gas-phase protolysis Co(acac)2 + CH3CH(CH3)OH → Co(CH3CH(CH3)O)(acac) + Hacac, Hacac: acetylacetone (enol), acac: acetylacetonate
functional: ωB97X-D3(BJ)
Δ_rS(298 K, 1 bar): 32.3 J/(mol K)
change in zero-point energy on reaction: -0.6 kJ/mol

wurtzite AlN with Ca on 16.7% of the cation sites and Ti on 16.7% of the cation sites, (0001) film at +1% biaxial strain, one quasi-random Al32Ca8Ti8N48 cell, uniform polarization reversal through the layered hexagonal structure
functional: r2SCAN+rVV10
remark: not checked against measurements
energy barrier to polarisation reversal, ΔE_b: 271.3 meV per formula unit
ΔE between final and initial polarization states, E_final − E_initial, with dopants kept on their original sites: -5.2 meV per formula unit
P_s along c (ΔP/2): 113.7 μC/cm²

Ge vacancy near the interface of a HfO2/SiO2 bilayer on Si0.75Ge0.25(001) strained to match Si, 1.7 Å from interface 4 on the Si0.75Ge0.25 side, lower Si0.75Ge0.25 (001) abutting SiO2, 4×Si coordination
functional: r²SCAN
remark: one site in one model; shallow levels aren't counted; includes a wider rearrangement of the stack; the defect moves or rebonds away from this site
lowest-energy charge state over the entire Si0.75Ge0.25 bandgap: 0.00 e

aqueous oxidation of the Si-H bond of Si(OH)3-H by peracetic acid with HF, 3 additional explicit water molecules, 1 M preassociated etchant, stepwise oxidation
functional: B3LYP-D4/C-PCM
remark: this method missed its lab check
Gibbs energy change at 25 °C on going from the structure at the foot of the ωB97M-V barrier to the one at its top: 78.4 kJ/mol